OFR2 predicts that cubic CuSi2 (Fm-3m, #225) has an electronic density of states near the Fermi level (within about 0.2 eV) of 0.363 states/eV per atom and an average Fermi velocity of 10.64 10⁵ m/s.
SOGGA predicts that Sn2MnTe4 (C2/m) (spins up-up-down) has an electronic density of states near the Fermi level (within about 0.4 eV) of 0.458 states/eV per atom, an electron spin polarization in an energy window around E_F of 2.97 %, a maximum site-projected spin moment of 3.506 μ_B and an energy relative to the solution from a ferromagnetic initial guess of -13.58 meV per Mn atom.
PET-MAD-S 1.6 (machine-learned potential) gives trigonal SnMgCl6 (P312, #149) a lowest q = 0 optical phonon frequency ν_opt (minus sign if imaginary) of 99.14 1/cm.
DFT (r2SCAN) gives monoclinic Bi2S3 (P21/m, #11) (on the lattice of Bi2Se3) a mean nearest-neighbour (NN) spacing of 2.701 angstrom and a mean first-shell distance ⟨R⟩ for the S site of 2.904 angstrom.
DFT-PBEsol predicts that trigonal In4NP2Sb (P3m1, #156) (P3m1 order with 30% unlike pairs) has a volume of 24.7 Å³/atom.
hybrid DFT (HSE06) gives tetragonal Mg4KPAs2 (P4/mmm, #123) (at 4 GPa) a calculated smallest valence-to-conduction band gap at the same k-point of 1.558 eV and a direction-averaged hole mass m_h (harmonic mean) of 0.532 m_0.
BEEF-vdW predicts that rhombohedral HfAg3F7 (R3m, #160) has a median photon energy of the optical transitions of 9.503 eV.
SOGGA11 gives In5P2As3 (I-4m2) (+0.8% biaxial strain in the (110) plane) a strain energy of 0.590 meV per atom and a direction-averaged in-plane stress σ_ip (positive for tension) of 0.451 GPa.
MACE-MPA-0 (machine-learned potential) gives tetragonal Mn2PdFeN (P4/mmm, #123) a B_0 of 143 GPa.
DFT-PBEsol gives monoclinic Zn3Sb2 (C2/m, #12) (-1.2% biaxial strain in the (010) plane) an electronic density of states near the Fermi level (within about 0.2 eV) of 0.049 states/eV per atom, a strain energy of 2.349 meV per atom and a direction-averaged in-plane stress σ_ip (positive for tension) of -1.177 GPa.
DFT (r2SCAN) predicts that trigonal SnY3Mg2 (P-3m1, #164) (+1.2% biaxial strain in the (0001) plane) has an electronic density of states near the Fermi level (within about 0.2 eV) of 0.608 states/eV per atom, a strain energy of 3.158 meV per atom and a direction-averaged in-plane stress σ_ip (positive for tension) of 1.584 GPa.
DFT (r2SCAN) gives tetragonal ZrYN2 (P4/mmm, #123) a B_0 of 214 GPa.
DFT (LDA) gives triclinic C23H6F10O2S2 (P-1, #2) (at 1 GPa) (remark: doubtful) a direction-averaged hole mass m_h (harmonic mean) of 2.397 m_0.
MGGAC predicts that monoclinic Mn3MoB4 (Pm, #6) has a net spin moment of 0.91 μ_B/atom.
hybrid DFT (HSE06) predicts that W6InSn (Pm-3) has a calculated band-gap energy of 0.00 eV.
DFT-PBEsol gives tetragonal Pd9Fe7 (I4/mmm, #139) (+1% biaxial strain in the (110) plane) (remark: not the ground state) an electronic density of states near the Fermi level (within about 0.4 eV) of 1.526 states/eV per atom, an electron spin polarization in an energy window around E_F of -13.20 %, a maximum site-projected spin moment of 2.988 μ_B, a strain energy of 2.766 meV per atom and a direction-averaged in-plane stress σ_ip (positive for tension) of 3.019 GPa.